Simulation summary

- CrPt4CuGa2 (P4/mmm): r²SCAN Cr 3d contribution to N(EF) in states per eV per Cr atom 0.91, Pt 5d contribution to N(EF) in states per eV per Pt atom 0.34, Cu 3d contribution to N(EF) in states per eV per Cu atom 0.19, Ga 4s contribution to N(EF) in states per eV per Ga atom 0.061, Ga 4p contribution to N(EF) in states per eV per Ga atom 0.25
- MoNi5 (P-62m): r²SCAN Mo 4d contribution to N(EF) in states per eV per Mo atom 1.08, Ni 3d contribution to N(EF) in states per eV per Ni atom 0.97
- Cr3CAs (Cmcm): r²SCAN Cr 3d contribution to N(EF) in states per eV per Cr atom 0.43, C 2p contribution to N(EF) in states per eV per C atom 0.089, As 4s contribution to N(EF) in states per eV per As atom 0.010, As 4p contribution to N(EF) in states per eV per As atom 0.10
- Pd3Ag2Se2 (C2/m): r²SCAN Pd 4d contribution to N(EF) in states per eV per Pd atom 0.38, Ag 4d contribution to N(EF) in states per eV per Ag atom 0.054, Se 4p contribution to N(EF) in states per eV per Se atom 0.51